Computed values

tetragonal Ti2MoN3 (space group No. 139) / PET-OMAD-S (machine-learned potential) / energy of formation -1.39 eV/atom
Li3AgAuF5 (space group Imm2) / r2SCAN+SOC (remark: doubtful: it includes the strain energy of another functional's geometry) / energy of formation -2.17 eV/atom
SnSiGe2O8 (space group P-1) / r²SCAN (remark: doubtful: it includes the strain energy of another functional's geometry) / energy of formation -2.07 eV/atom
trigonal RhCu2 (space group No. 164) / r2SCAN+rVV10 (remark: doubtful: it includes the strain energy of another functional's geometry) / energy of formation 0.04 eV/atom
tetragonal NaMgSb (space group No. 129) / PET-OMat-S (machine-learned potential) / energy of formation -0.50 eV/atom
trigonal Ge7C (space group No. 156) / MACE-MPA-0 (machine-learned potential) / energy of formation 0.31 eV/atom
tetragonal KBiHf2O6 (space group No. 123) / LAK (remark: doubtful: it includes the strain energy of another functional's geometry) / energy of formation -2.94 eV/atom
Sc3Ni9Ga4 (space group Pm-3m) / PBE / energy of formation -0.49 eV/atom
cubic CaMg7Ge4 (space group No. 215) / PBE / energy of formation -0.30 eV/atom
monoclinic Hf3Zr3CN5 (space group No. 8) / PET-MAD-S 1.6 (machine-learned potential) / energy of formation -1.79 eV/atom
SrAg4Sb2 (space group R-3m) / SCAN (remark: doubtful: it includes the strain energy of another functional's geometry) / energy of formation -0.35 eV/atom
tetragonal SrHfO3 / PBEsol / energy of formation -3.48 eV/atom; vs measured: SrHfO3 (monoclinic): formation enthalpy -1783.6 kJ/mol (298 K)
rhombohedral InGaZnO4 (space group No. 160) / r²SCAN (remark: doubtful: it includes the strain energy of another functional's geometry) / energy of formation -1.91 eV/atom
tetragonal GaAuSb (space group No. 129) / LDA / energy of formation 0.07 eV/atom
tetragonal CoAl3 (space group No. 123) / LDA / energy of formation -0.31 eV/atom; vs measured: CoAl3 (phase not stated): formation enthalpy -36.4 kcal/mol (298 K)
TaWO5 (space group Pmma) / PBE / energy of formation -2.35 eV/atom
Na4Mn3FeO8 (space group P2/m) / PBE+U / energy of formation -1.97 eV/atom
monoclinic ScBN2 (space group No. 8) / PET-OMAD-S (machine-learned potential) (remark: doubtful: it includes the strain energy of another functional's geometry) / energy of formation -1.10 eV/atom
monoclinic LiFeZr2F11 (space group No. 12) / PBE+U / energy of formation -3.71 eV/atom
tetragonal PbSrGe2O6 (space group No. 123) / PBE+D3(BJ) / energy of formation -1.79 eV/atom
rhombohedral Cr2Se3 (space group No. 148) / r²SCAN (remark: doubtful: it includes the strain energy of another functional's geometry) / energy of formation -0.74 eV/atom; vs measured: Cr2Se3 (γ): formation enthalpy -246.7 kJ/mol (298.15 K, from Gibbs energy at 453 K and calorimetric entropies, electrochemical cell)
tetragonal LaSi2TaO8 (space group No. 119) / PBEsol / energy of formation -2.95 eV/atom
Ru4Ge3C (space group R3) / PBE / energy of formation 0.05 eV/atom
cubic FeNi (space group No. 221) / PBE / energy of formation 0.08 eV/atom